DFT results

InAl2P3 [Cc, No. 9], native Al interstitial by r2SCAN with HSE06 band edges (remark: further charges may be stable) → ε(3+/2+) − E_v 1.20 eV, E_c − ε(3+/2+) 1.12 eV, ε(2+/+) − E_v 1.58 eV, E_c − ε(2+/+) 0.73 eV, ε(+/0) − E_v 2.28 eV, E_c − ε(+/0) 0.04 eV
Ba3Al(BO3)3 [R-3], B vacancy by r2SCAN with HSE06 band edges → no-phonon line energy for hole trapping by the defect in charge state -2 3.42 eV, reorganization energy for hole capture by the q = -2 defect 2.57 eV, mean phonon energy ħω for hole capture at q = -2 17 meV, S (Huang–Rhys, lower bound) for h⁺ capture at q = -2 153.7, classical activation energy for non-radiative capture of a hole by the defect with charge -2 0.07 eV
Ba2Ir3O10(2 0 -1) slab [C2/m, No. 12], outermost layer Ba (out of BaO2), subsurface 2 O by DFT-r2SCAN → work function Φ 4.87 eV
Sc2CF2 [P-3m1, No. 164], Sc vacancy by r2SCAN+rVV10 with HSE06 band edges → luminescence band width at 300 K for capture of an electron by the defect with charge -1 0.45 eV
TiGe2O6 [C2/c, No. 15], O vacancy, 8f site at (0.14, 0.23, 0.24), most favorable growth conditions for the defect by r2SCAN with HSE06 band edges → defect formation enthalpy with the Fermi energy at midgap -0.07 eV
YPd2Si2(1 0 3) slab [I4/mmm, No. 139], outermost layer Pd, subsurface Si by DFT-r2SCAN → surface formation energy 1.37 J m⁻²
Y6C2PSe3(2 0 -1) slab [C2/m, No. 12], outermost layer half a layer of Se, subsurface 2 Y by DFT-r2SCAN → scalar surface stress ½ Tr f (positive if tensile) -0.5 N/m
Bi3B5O12 [Pnma], B vacancy, site 8d at 0.13 0.6 0.23, in the growth that favours it most by r2SCAN+rVV10 with HSE06 band edges → formation energy at the VBM for charge state +1 2.56 eV, formation energy at the VBM for charge state 0 3.49 eV, formation energy at the VBM for charge state -1 4.70 eV, formation energy at the VBM for charge state -2 6.29 eV, formation energy at the VBM for charge state -3 7.67 eV